r²SCAN ΔSCF on r²SCAN+rVV10 geometries gives a surface O atom (bonded to Ir, and to Si of the adsorbate; 0.8 Å above the adsorbate-free surface's top heavy atom) beside reacted SiH2 (split into SiH (on Ir and O) and H (on Ir)) on O-covered Ir(111) (0.25 ML, fcc sites, 2×2) (surface coverage 0.98 nm⁻²) (remark: its lab check passed, but had no case like this; other products may be lower) a core-level O 1s binding energy (from the Fermi level, calibrated to one measured line) of 528.99 eV. RPBE ΔSCF on r²SCAN+rVV10 geometries predicts that an O atom (in CO; bonded to C) of reacted tricarbonyl(1,3-cyclohexadiene)ruthenium (split into C8H8O2Ru (on Ru) and CO (on Ru)) on adsorbate-free Ru(0001) (surface coverage 0.99 nm⁻²) (remark: its lab check passed, but had no case like this; other products may be lower) has a core-level O 1s binding energy (from the Fermi level, calibrated to one measured line) of 530.33 eV.